First-principles data

Hf2Si2O5N2 in non-crystalline form, reaction Si-N + H2O → Si-OH + H-N of one molecule with one Si-N bond, N bound to 3 Si is displaced from Si with 2 O and 2 N ligands, at a single representative 1.7 Å bond forming Si–N–Si angles of 122° and 123° by r²SCAN+rVV10 (remark: a learned potential made the glass) => calculated Eg(Γ) before the molecule arrives 3.14 eV, calculated HOMO–LUMO gap of the reactant-complex cell at Γ 3.23 eV
amorphous InGaZnO4 of low density (5.24 g/cm³), Zn atom (bonded to 4 O; 2.40 Å from the defect) at interstitial H (charge +1; as a hydroxyl; nearest metals Zn at 2.4 Å, In at 2.6 Å, Zn at 2.6 Å, Zn at 2.8 Å and In at 2.9 Å) by HSE06 on r²SCAN geometries (remark: such values missed their lab check; a learned potential made the glass) => ⁶⁷Zn quadrupole coupling constant (C_Q) -29.2 MHz